Computed values

formula	system	theory	remark	result
(110)-oriented Mo with a (2×1) superstructure of O in threefold hollows (one O per two surface Mo atoms)	reaction [C4H9S]* + MoO2Cl2 → Cl* + [C4H9S]MoO2Cl at a full inhibitor layer of butanethiol (bound by BuSH → C4H9S* + ½ H2; 5.0 per nm²), less one molecule per cell,, 1.82 nm² cell, gas at 10 Pa	transition-state theory on r²SCAN+rVV10	not checked against measurements; from a constrained structure, not a true saddle; the products lie above the transition state; the reference layer relaxed to a lower form; the separated products may be too high; the top may be a constrained point on the way into the layer; with estimated vibrations	log10 of the net rate per site in s⁻¹, ignoring competing reactions (250 °C) -2.8; log10 of the net rate per site in s⁻¹, ignoring competing reactions (400 °C) -0.9; log10 of the net rate per site in s⁻¹, ignoring competing reactions (550 °C) 0.2
clean Cu(111)	reaction Ta(NtBu)(NMe2)3 → C10H26N4Ta* + H* (by C-H scission; Ta(NtBu)(NMe2)3 = (tert-butylimido)tris(dimethylamido)tantalum) at a full inhibitor layer of aniline (bound by aniline → C6H6N* + ½ H2; 5.4 per nm²), less one molecule per cell,, 1.48 nm² cell, gas at 10 Pa	transition-state theory on rev-vdW-DF2//r²SCAN+rVV10	not checked against measurements; a product has no bond to the surface, and might desorb; assumes that the H is carried off; with estimated vibrations	log10 of the net rate per site in s⁻¹, ignoring competing reactions (150 °C) -21.3; log10 of the net rate per site in s⁻¹, ignoring competing reactions (250 °C) -18.2; log10 of the net rate per site in s⁻¹, ignoring competing reactions (350 °C) -16.0
clean TiN(100)	reaction [C6H6N]* + Cu(dmap)2 → dmap* + [C6H6N]Cu(dmap) (Cu(dmap)2 = bis(1-dimethylamino-2-propoxo)copper) at a full inhibitor layer of aniline (bound by aniline → C6H6N* + ½ H2; 4.5 per nm²), 1.78 nm² cell, gas at 10 Pa	transition-state theory on r²SCAN+rVV10	not checked against measurements; from a constrained structure, not a true saddle; its electronic state is in doubt; the final products' energy is unknown; with estimated vibrations	log10 of the net rate per site in s⁻¹, ignoring competing reactions (150 °C) -57.7; log10 of the net rate per site in s⁻¹, ignoring competing reactions (250 °C) -47.2; log10 of the net rate per site in s⁻¹, ignoring competing reactions (350 °C) -40.1
amorphous Si3N4 with 4.3 NH2 and 4.3 NH per nm²	reaction N-H* + Ir(MeCp)(chd) → N-Ir(MeCp)(chd·H)* (Ir(MeCp)(chd) = (1,3-cyclohexadiene)(methylcyclopentadienyl)iridium), 1.16 nm² cell, gas at 10 Pa	transition-state theory on rev-vdW-DF2//r²SCAN+rVV10	this method missed its lab check on sticking probabilities; its edge-sharing tetrahedra may be unusually reactive; one patch of a glass that a learned potential made; the product can fall back, so it assumes a further step that takes 1 s; the saddle may be that of another motion; the slab has a lower form; with estimated vibrations	log10 of the net rate per site in s⁻¹, ignoring competing reactions (150 °C) -16.8; log10 of the net rate per site in s⁻¹, ignoring competing reactions (250 °C) -16.3; log10 of the net rate per site in s⁻¹, ignoring competing reactions (350 °C) -16.2; log10 of the net rate per site in s⁻¹, ignoring competing reactions (450 °C) -16.0
amorphous Ta2O5 with 4.7 OH/nm²	reaction O-H* + Mo(MeCp)(CO)2(NO) → O-Mo(CO)2(NO)* + MeCpH (Mo(MeCp)(CO)2(NO) = dicarbonyl(methylcyclopentadienyl)(nitrosyl)molybdenum), 1.27 nm² cell, gas at 10 Pa	transition-state theory on optB88-vdW//r²SCAN+rVV10	r2SCAN+rVV10 missed its lab check on sticking probabilities; an upper limit; one patch of a glass that a learned potential made; the slab has a lower form	log10 of the net rate per site in s⁻¹, ignoring competing reactions (150 °C) 1.1; log10 of the net rate per site in s⁻¹, ignoring competing reactions (250 °C) 1.4; log10 of the net rate per site in s⁻¹, ignoring competing reactions (350 °C) 0.9; log10 of the net rate per site in s⁻¹, ignoring competing reactions (450 °C) 0.6
clean Ru(0001)	reaction C2H5S* → C2H4 + SH* at a full inhibitor layer of diethyl sulfide (bound by Et2S → C2H5S* + C2H5*; 2.5 per nm²), 1.57 nm² cell	transition-state theory on rev-vdW-DF2//r²SCAN+rVV10	r2SCAN+rVV10 missed its lab check on layers' densities and losses; the loss may only thin the layer; the reference surface relaxed to a lower form; with estimated vibrations	log10 of the net rate per site in s⁻¹, ignoring competing reactions (150 °C) -2.5; log10 of the net rate per site in s⁻¹, ignoring competing reactions (250 °C) 0.5; log10 of the net rate per site in s⁻¹, ignoring competing reactions (350 °C) 2.6; log10 of the net rate per site in s⁻¹, ignoring competing reactions (450 °C) 4.1
noncrystalline SiO2 with a surface Si-CH3 concentration of 4.1 per nm²	reaction Mo(PhEt)2 → Mo(PhEt)* + PhEt (Mo(PhEt)2 = bis(ethylbenzene)molybdenum), 1.45 nm² cell, gas at 10 Pa	transition-state theory on HSE06-D3(BJ)//r²SCAN+rVV10	r2SCAN+rVV10 missed its lab check on sticking probabilities; a higher saddle may lie on the way; a lower path may exist; an unconfirmed saddle; from a constrained structure, not a true saddle; may include the release of crowding strain; one patch of a glass that a learned potential made; the slab may have a lower form	log10 of the net rate per site in s⁻¹, ignoring competing reactions (150 °C) -20.8; log10 of the net rate per site in s⁻¹, ignoring competing reactions (250 °C) -15.9; log10 of the net rate per site in s⁻¹, ignoring competing reactions (350 °C) -12.6; log10 of the net rate per site in s⁻¹, ignoring competing reactions (450 °C) -10.2
disordered RuO2 layer on Ru(0001), with 3.8 OH per nm² (a model of ruthenium's native oxide)	reaction Ru(tmm)(CO)3 → Ru(tmm)(CO)2* + CO (Ru(tmm)(CO)3 = tricarbonyl(trimethylenemethane)ruthenium) at a full inhibitor layer of pyridine (bound by pyridine → pyridine*; 1.9 per nm²), 1.57 nm² cell, gas at 10 Pa	transition-state theory on rev-vdW-DF2//r²SCAN+rVV10	not checked against measurements; from a constrained structure, not a true saddle; its electronic state is in doubt; one patch of a glass that a learned potential made; the reference layer relaxed to a lower form; the true top may be higher; with estimated vibrations	log10 of the net rate per site in s⁻¹, ignoring competing reactions (150 °C) -10.8; log10 of the net rate per site in s⁻¹, ignoring competing reactions (250 °C) -8.9; log10 of the net rate per site in s⁻¹, ignoring competing reactions (350 °C) -7.6
(110)-oriented W with a (2×1) superstructure of O in threefold hollows (one O per two surface W atoms)	reaction Hf(NMe2)4 → Hf(NMe2)3* + NMe2* (Hf(NMe2)4 = tetrakis(dimethylamido)hafnium) at a full inhibitor layer of aniline (bound by aniline → C6H6N* + ½ H2; 3.5 per nm²), less one molecule per cell,, 1.70 nm² cell, gas at 10 Pa	transition-state theory on rev-vdW-DF2//r²SCAN+rVV10	not checked against measurements; from a constrained structure, not a true saddle; the product can fall back, so it assumes a further step that takes 1 s; with estimated vibrations	log10 of the net rate per site in s⁻¹, ignoring competing reactions (150 °C) -19.6; log10 of the net rate per site in s⁻¹, ignoring competing reactions (250 °C) -19.7; log10 of the net rate per site in s⁻¹, ignoring competing reactions (350 °C) -19.8
amorphous Si2N2O (1.7 NH2/nm², 3.4 OH/nm², 3.4 NH/nm²)	reaction O-H* + Ru(PhEt)(Et-chd) → O-Ru(PhEt)(Et-chd·H)* (Ru(PhEt)(Et-chd) = (1-ethyl-1,4-cyclohexadiene)(ethylbenzene)ruthenium), 1.18 nm² cell, gas at 10 Pa	transition-state theory on r²SCAN+rVV10	this method missed its lab check on sticking probabilities; a lower path may exist; its edge-sharing tetrahedra may be unusually reactive; one patch of a glass that a learned potential made; the product can fall back, so it assumes a further step that takes 1 s; the slab has a lower form	log10 of the net rate per site in s⁻¹, ignoring competing reactions (150 °C) -11.6; log10 of the net rate per site in s⁻¹, ignoring competing reactions (250 °C) -12.5; log10 of the net rate per site in s⁻¹, ignoring competing reactions (350 °C) -13.1; log10 of the net rate per site in s⁻¹, ignoring competing reactions (450 °C) -13.5
Cu2O(100) with 5.6 bridging OH per nm² (a model of copper's native oxide)	reaction O-H* + HfCl4 → O-HfCl3* + HCl at a full inhibitor layer of bis(dimethylamino)dimethylsilane (bound by SiMe2(NMe2)2 + H* → SiC4H12N* + C2H7N; 1.4 per nm²), less one molecule per cell,, 1.43 nm² cell, gas at 10 Pa	transition-state theory on HSE06-D3(BJ)//r²SCAN+rVV10	not checked against measurements; from a constrained structure, not a true saddle; the true top may be higher; with estimated vibrations	log10 of the net rate per site in s⁻¹, ignoring competing reactions (150 °C) 4.0; log10 of the net rate per site in s⁻¹, ignoring competing reactions (250 °C) 4.1; log10 of the net rate per site in s⁻¹, ignoring competing reactions (350 °C) 4.1
hydroxylated m-HfO2(-111) (2.3 terminal OH/nm², 2.3 bridging OH/nm²)	reaction O-H* + MoO2Cl2 → O-MoO2Cl* + HCl at a full inhibitor layer of butanethiol (bound by BuSH + OH* → C4H9S* + H2O; 3.8 per nm²), less one molecule per cell,, 1.31 nm² cell, gas at 10 Pa	transition-state theory on r²SCAN+rVV10	not checked against measurements; from a constrained structure, not a true saddle; with estimated vibrations	log10 of the net rate per site in s⁻¹, ignoring competing reactions (250 °C) -1.9; log10 of the net rate per site in s⁻¹, ignoring competing reactions (400 °C) 1.8; log10 of the net rate per site in s⁻¹, ignoring competing reactions (550 °C) 2.4
wurtzite CoO(0001) with 5.7 bridging OH per nm² (a model of cobalt's native oxide)	reaction Ru(tmm)(CO)3 → Ru(tmm)(CO)2* + CO (Ru(tmm)(CO)3 = tricarbonyl(trimethylenemethane)ruthenium) at a full inhibitor layer of butylphosphonic acid (bound by BuPO3H2 → PC4H10O3* + H*; 2.8 per nm²), 1.40 nm² cell, gas at 10 Pa	transition-state theory on rev-vdW-DF2//r²SCAN+rVV10	not checked against measurements; a product has no bond to the surface, and might desorb; this method nearly closes the oxide's gap; with estimated vibrations	log10 of the net rate per site in s⁻¹, ignoring competing reactions (150 °C) -23.1; log10 of the net rate per site in s⁻¹, ignoring competing reactions (250 °C) -18.8; log10 of the net rate per site in s⁻¹, ignoring competing reactions (350 °C) -15.9
4H-SiC(0001) with 1 ML of OH (one atop each surface Si)	reaction O-H* + Mo(PhEt)2 → O-Mo(PhEt)(PhEt·H)* (Mo(PhEt)2 = bis(ethylbenzene)molybdenum), 0.98 nm² cell, gas at 10 Pa	transition-state theory on HSE06-D3(BJ)//r²SCAN+rVV10	r2SCAN+rVV10 missed its lab check on sticking probabilities; a lower path may exist; an electron probably moves on adsorption; crowded by its periodic images; on the hexagonally stacked one of this polytype's two terraces; the path runs on past a lower product; the product can fall back, so it assumes a further step that takes 1 s; with estimated vibrations	log10 of the net rate per site in s⁻¹, ignoring competing reactions (150 °C) -30.7; log10 of the net rate per site in s⁻¹, ignoring competing reactions (250 °C) -27.5; log10 of the net rate per site in s⁻¹, ignoring competing reactions (350 °C) -25.3; log10 of the net rate per site in s⁻¹, ignoring competing reactions (450 °C) -23.7
Ge(100)-(2×1), with one H on each dimer atom	reaction Ge-H* + SnCl4 → Ge-SnCl3* + HCl, 1.28 nm² cell, gas at 10 Pa	transition-state theory on optB88-vdW//r²SCAN+rVV10	r2SCAN+rVV10 missed its lab check on sticking probabilities; an approximate top, which may be no true saddle	log10 of the net rate per site in s⁻¹, ignoring competing reactions (150 °C) -4.7; log10 of the net rate per site in s⁻¹, ignoring competing reactions (250 °C) -3.6; log10 of the net rate per site in s⁻¹, ignoring competing reactions (350 °C) -2.9; log10 of the net rate per site in s⁻¹, ignoring competing reactions (450 °C) -2.3
(0001) facet of hexagonal La2O3 bearing 10.0 hydroxyl (OH) groups per square nanometer	reaction O-H* + Ru(EtCp)2 → O-Ru(EtCp)* + EtCpH (Ru(EtCp)2 = bis(ethylcyclopentadienyl)ruthenium), 1.20 nm² cell, gas at 10 Pa	transition-state theory on optB88-vdW//r²SCAN+rVV10	r2SCAN+rVV10 missed its lab check on sticking probabilities; the slab has a lower form; the surface has many forms, and lower ones may exist	log10 of the net rate per site in s⁻¹, ignoring competing reactions (150 °C) -14.0; log10 of the net rate per site in s⁻¹, ignoring competing reactions (250 °C) -11.6; log10 of the net rate per site in s⁻¹, ignoring competing reactions (350 °C) -10.0; log10 of the net rate per site in s⁻¹, ignoring competing reactions (450 °C) -8.8
hydroxylated (-111) surface of monoclinic ZrO2, with 4.5 bridging OH groups per nm²	reaction [C2H5O]* + MoCl5 → Cl* + [C2H5O]MoCl4 at a full inhibitor layer of ethanol (bound by EtOH + OH* → C2H5O* + H2O; 4.5 per nm²), 1.33 nm² cell, gas at 10 Pa	transition-state theory on HSE06-D3(BJ)//r²SCAN+rVV10	not checked against measurements; from a constrained structure, not a true saddle; in the adsorbed product the ligand only bridges to the surface; the top may be a constrained point on the way into the layer; with estimated vibrations	log10 of the net rate per site in s⁻¹, ignoring competing reactions (250 °C) 3.9; log10 of the net rate per site in s⁻¹, ignoring competing reactions (400 °C) 3.1; log10 of the net rate per site in s⁻¹, ignoring competing reactions (550 °C) 2.5
amorphous Al2O3 with 7.2 OH/nm²	reaction O-H* + MoO2Cl2 → O-MoO2Cl* + HCl at a full inhibitor layer of butylsilane (bound by SiH3(nBu) + H* → SiC4H11* + H2; 2.7 per nm²), 1.11 nm² cell, gas at 10 Pa	transition-state theory on r²SCAN+rVV10	not checked against measurements; one patch of a glass that a learned potential made; the slab has a lower form; with estimated vibrations	log10 of the net rate per site in s⁻¹, ignoring competing reactions (250 °C) 3.0; log10 of the net rate per site in s⁻¹, ignoring competing reactions (400 °C) 2.1; log10 of the net rate per site in s⁻¹, ignoring competing reactions (550 °C) 1.6
hydroxylated rutile SnO2 (110) slab with 4.7 terminal OH/nm² and 4.7 bridging OH/nm²	reaction O-[C3H9Si]* + Hf(NMe2)4 → O-Hf(NMe2)3* + [C3H9Si]NMe2 (Hf(NMe2)4 = tetrakis(dimethylamido)hafnium) at a full inhibitor layer of (dimethylamino)trimethylsilane (bound by SiMe3(NMe2) + H* → SiC3H9* + C2H7N; 2.3 per nm²), less one molecule per cell,, 1.29 nm² cell, gas at 10 Pa	transition-state theory on r²SCAN+rVV10	not checked against measurements; from a constrained structure, not a true saddle; other bonds change too; sensitive to the slab's thickness; with estimated vibrations	log10 of the net rate per site in s⁻¹, ignoring competing reactions (150 °C) -28.0; log10 of the net rate per site in s⁻¹, ignoring competing reactions (250 °C) -23.7; log10 of the net rate per site in s⁻¹, ignoring competing reactions (350 °C) -20.7
hydroxylated wurtzite ZnO(0001), with 5.6 bridging OH per nm²	reaction O-H* + MoF6 → O-MoF5* + HF (with that O pulled off the surface in the product's settled form), 1.08 nm² cell, gas at 10 Pa	transition-state theory on rev-vdW-DF2//r²SCAN+rVV10	this method missed its lab check on sticking probabilities; includes a rearrangement of the surface; the polar slab has an unscreened field; the saddle may be that of another motion	log10 of the net rate per site in s⁻¹, ignoring competing reactions (150 °C) 3.9; log10 of the net rate per site in s⁻¹, ignoring competing reactions (250 °C) 4.2; log10 of the net rate per site in s⁻¹, ignoring competing reactions (350 °C) 4.2; log10 of the net rate per site in s⁻¹, ignoring competing reactions (450 °C) 4.1
(NH2 + H)/Si(100)-(2×1) (1 NH2 and 1 H per dimer, all NH2 on the same side of the row)	reaction Si-H* + Ru(dmbd)(CO)3 → Si-Ru(CO)3(dmbd·H)* (Ru(dmbd)(CO)3 = tricarbonyl(2,3-dimethylbutadiene)ruthenium), 1.18 nm² cell, gas at 10 Pa	transition-state theory on rev-vdW-DF2//r²SCAN+rVV10	this method missed its lab check on sticking probabilities; the product can fall back, so it assumes a further step that takes 1 s; the saddle may be that of another motion; with estimated vibrations	log10 of the net rate per site in s⁻¹, ignoring competing reactions (150 °C) -15.2; log10 of the net rate per site in s⁻¹, ignoring competing reactions (250 °C) -14.9; log10 of the net rate per site in s⁻¹, ignoring competing reactions (350 °C) -14.9; log10 of the net rate per site in s⁻¹, ignoring competing reactions (450 °C) -14.8
clean Co(0001)	reaction HfCp2Me2 → Hf(C5H5)2Me* + Me* (HfCp2Me2 = bis(cyclopentadienyl)dimethylhafnium), 0.84 nm² cell, gas at 10 Pa	transition-state theory on optB88-vdW//r²SCAN+rVV10	r2SCAN+rVV10 missed its lab check on sticking probabilities; an approximate top, which may be no true saddle; crowded by its periodic images; the product can fall back, so it assumes a further step that takes 1 s; with estimated vibrations	log10 of the net rate per site in s⁻¹, ignoring competing reactions (150 °C) 3.4; log10 of the net rate per site in s⁻¹, ignoring competing reactions (250 °C) -0.3; log10 of the net rate per site in s⁻¹, ignoring competing reactions (350 °C) -2.9; log10 of the net rate per site in s⁻¹, ignoring competing reactions (450 °C) -4.7
a-WO3 with 4.1 OH/nm² (W native oxide model)	reaction O-H* + Mo(NMe2)4 → O-Mo(NMe2)3* + HNMe2 (Mo(NMe2)4 = tetrakis(dimethylamido)molybdenum), 1.46 nm² cell, gas at 10 Pa	transition-state theory on optB88-vdW//r²SCAN+rVV10	r2SCAN+rVV10 missed its lab check on sticking probabilities; a lower path may exist; one patch of a glass that a learned potential made	log10 of the net rate per site in s⁻¹, ignoring competing reactions (150 °C) 4.2; log10 of the net rate per site in s⁻¹, ignoring competing reactions (250 °C) 4.1; log10 of the net rate per site in s⁻¹, ignoring competing reactions (350 °C) 4.1; log10 of the net rate per site in s⁻¹, ignoring competing reactions (450 °C) 4.1